Within DFT (LDA), NbVO5 (P21/m) (remark: doubtful: it includes the strain energy of another functional's geometry) is found to have an enthalpy of mixing ΔH_mix from the P21/m end members V2O5 and Nb2O5 of 38.68 meV/atom.